First-principles data

F on O's site next to N on O's site in theta-Al2O3 in C2/m (charge +1, spin 1/2, on the O site with 3 Al at a mean 1.83 Å and the O site with 3 Al at a mean 1.79 Å, about C1 symmetry, nucleus: Al with 4 O at 1.86 to 1.99 Å and 1 N at 1.88 Å, 1.88 Å from the atom with the most spin) was studied in DFT-HSE06 (remark: the isotropic part lacks core polarization), where its isotropic ²⁷Al hyperfine coupling a equals -33.4 MHz and its axial ²⁷Al hyperfine coupling b (A∥ = a + 2b) equals -0.68 MHz. Within DFT-HSE06, a potassium substitutional on aluminum (K$_\text{Al}$) in aluminum nitride (charge +1, spin 3/2, about C3v symmetry, nucleus: Al with 4 N at 1.88 to 1.90 Å, 3.25 Å from the atom with the most spin, mean of 3 alike) (remark: a state with opposed spins is lower; the ground state is unsure; the isotropic part lacks core polarization) is found to have an isotropic ²⁷Al hyperfine coupling a of 0.41 MHz and an axial ²⁷Al hyperfine coupling b (A∥ = a + 2b) of 0.27 MHz.